Simulation summary

orthorhombic Na₂ZnSe₂ (Ibam, orthorhombic)
functional: HSE06
net moment: 0.00 μB per atom

cubic Tl₂PtF₆ (Fm3̄m, cubic)
functional: r2SCAN with spin-orbit coupling
split-off energy of the valence edge in r2SCAN: 0.636 eV
spin splitting at the valence edge in r2SCAN: 0.000 meV
Rashba coefficient of the valence edge in r2SCAN: 0.00 eV Å
spin splitting at the conduction edge in r2SCAN: 0.000 meV
Rashba coefficient of the conduction edge in r2SCAN: 0.00 eV Å